Simulation summary

## W$_3$Au in Fm$\bar{3}$m, #225
MACE-MPA-0 (machine-learned potential) results
remark: doubtful: the cell and its end members may not have kept one structure
energy of mixing from W and Au in the Im-3m structure: 543.0 meV/atom